Mg<sub>2</sub>Nb<sub>2</sub>O<sub>7</sub> (space group C2/m) was studied in PBEsol, where its transverse speed of sound in a polycrystal equals 2.923 km/s and its elastic Debye temperature equals 411.7 K.
Mg<sub>2</sub>AsH (space group R-3m) was studied in r2SCAN, where its calculated smallest direct gap equals 2.805 eV.